Calculations on the 99Ru Mössbauer spectrum of Ti2Ru3As2 [R3m] with r2SCAN yield a mean isomer shift δ with respect to metallic ruthenium of -0.47 mm/s.
Calculations on the 99Ru Mössbauer resonance in V2Ru3Si2 [R3m] with r2SCAN yield a mean isomer shift δ with respect to metallic ruthenium of -0.15 mm/s.
With r2SCAN, we obtain for the 99Ru Mössbauer resonance in Mg3RuO6 [R-3] a mean isomer shift δ with respect to metallic ruthenium of 0.36 mm/s.
With r2SCAN, we obtain for the 99Ru Mössbauer spectrum of Sc3Ta3Ru10B4 [Amm2] a mean isomer shift δ with respect to metallic ruthenium of -0.14 mm/s.